theta-Al2O3 (space group C2/m), interstitial Cu, in the lowest form on its migration path
functional: DFT-r2SCAN
remark: not checked against measurements
relaxation volume (charge +1, Fermi level at the valence band top): 11.9 Å³
relaxation volume (charge +1, Fermi level at the conduction band bottom): 19.1 Å³

c-silicon, interstitial magnesium (Mg_{i}), ground-state structure at each charge state q
functional: DFT-r2SCAN
relaxation volume (charge +2, Fermi level at the valence band top): 14.1 Å³
relaxation volume (charge +2, Fermi level at the conduction band bottom): 8.4 Å³
slope of the formation energy with tensile biaxial strain in the (001) plane (charge +2, Fermi level at the valence band top): -108 meV/%
slope of the formation energy with tensile strain under uniaxial stress along [110] (charge +2, Fermi level at the valence band top): -51 meV/%

4H-silicon carbide, vacancy-oxygen pair (V_{C}–O_{C}), in the most stable geometry along its diffusion pathway
functional: DFT-PBEsol
remark: a rival form or path lies close; not checked against measurements
relaxation volume (charge 0): -2.1 Å³

alpha-quartz SiO2 (space group P3221), Se on O's site, in its lowest form at each charge
functional: DFT-r2SCAN
remark: not checked against measurements
relaxation volume (charge 0): 30.4 Å³
slope of the formation energy with tensile biaxial strain in the (001) plane (charge 0): -132 meV/%
slope of the formation energy with tensile strain under uniaxial stress along [100] (charge 0, minimum over orientations): -91 meV/%
slope of the formation energy with tensile strain under uniaxial stress along [100] (charge 0, maximum over orientations): -35 meV/%

β-gallium oxide (space group #12), oxygen self-interstitial (O_{i}), ground-state structure at each charge state q
functional: DD-r²SCAN
remark: not checked against measurements
relaxation volume (charge -2, Fermi level at the valence band top): 9.2 Å³
relaxation volume (charge -2, Fermi level at the conduction band bottom): -5.2 Å³
slope of the formation energy with tensile biaxial strain in the (001) plane (charge -2, Fermi level at the valence band top): -103 meV/%
slope of the formation energy with tensile strain under uniaxial stress along [100] (charge -2, Fermi level at the valence band top): 106 meV/%

monoclinic hafnium oxide, sulfur incorporated on the oxygen sublattice (S_{O}), ground-state structure at each charge state q
functional: DFT-HSE06
remark: not checked against measurements
relaxation volume (charge 0): 4.2 Å³
slope of the formation energy with tensile biaxial strain in the (001) plane (charge 0): -282 meV/%
slope of the formation energy with tensile strain under uniaxial stress along [100] (charge 0): -12 meV/%

diamond (carbon), titanium substitutional (Ti_{C}), ground-state structure at each charge state q
functional: DFT-r2SCAN
relaxation volume (charge -1, Fermi level at the valence band top): 12.6 Å³
relaxation volume (charge -1, Fermi level at the conduction band bottom): 11.8 Å³
slope of the formation energy with tensile biaxial strain in the (001) plane (charge -1, Fermi level at the valence band top, minimum over orientations): -667 meV/%
slope of the formation energy with tensile biaxial strain in the (001) plane (charge -1, Fermi level at the valence band top, maximum over orientations): -567 meV/%
slope of the formation energy with tensile strain under uniaxial stress along [110] (charge -1, Fermi level at the valence band top, minimum over orientations): -329 meV/%
slope of the formation energy with tensile strain under uniaxial stress along [110] (charge -1, Fermi level at the valence band top, maximum over orientations): -280 meV/%

diamond-cubic germanium (space group #227), interstitial manganese (Mn_{i}), ground-state structure at each charge state q
functional: DFT-HSE06
relaxation volume (charge +2, Fermi level at the valence band top): 17.0 Å³
relaxation volume (charge +2, Fermi level at the conduction band bottom): 33.2 Å³
slope of the formation energy with tensile biaxial strain in the (001) plane (charge +2, Fermi level at the valence band top): -100 meV/%
slope of the formation energy with tensile strain under uniaxial stress along [110] (charge +2, Fermi level at the valence band top): -49 meV/%

copper dialuminide (space group #140), B substituting for Al in an off-center position
functional: DFT-r2SCAN
relaxation volume (192-site supercell): -4.4 Å³
distance from the defect atom to the nearest Al atom: 2.20 Å
displacement of the B defect atom from the center of its site: 1.25 Å
Bader charge of the B defect atom: -2.04 e

cobalt disilicide (space group #225), interstitial hydrogen (H_{i})
functional: DFT-r2SCAN
relaxation volume (192-site supercell): 2.4 Å³
distance from the defect atom to the nearest Co atom: 1.45 Å
Bader charge of the H defect atom: -0.30 e

NiSi (space group Pnma), C on Si's site
functional: DFT-r2SCAN
relaxation volume (192-site supercell): -5.5 Å³
distance from the defect atom to the nearest Ni atom: 1.93 Å
displacement of the C defect atom from the center of its site: 0.32 Å
Bader charge of the C defect atom: -0.76 e

zinc-blende GeSi, oxygen-fluorine pair (O_{i}–F_{i}), alloy with ordered site occupancies, energetically preferred defect structure taken separately for each charge
functional: DFT-r2SCAN
remark: not checked against measurements
relaxation volume (charge +1, Fermi level at the valence band top): 23.3 Å³
relaxation volume (charge +1, Fermi level at the conduction band bottom): 20.4 Å³
slope of the formation energy with tensile biaxial strain in the (001) plane (charge +1, Fermi level at the valence band top, minimum over orientations): -166 meV/%
slope of the formation energy with tensile biaxial strain in the (001) plane (charge +1, Fermi level at the valence band top, maximum over orientations): -146 meV/%
slope of the formation energy with tensile strain under uniaxial stress along [110] (charge +1, Fermi level at the valence band top, minimum over orientations): -120 meV/%
slope of the formation energy with tensile strain under uniaxial stress along [110] (charge +1, Fermi level at the valence band top, maximum over orientations): -21 meV/%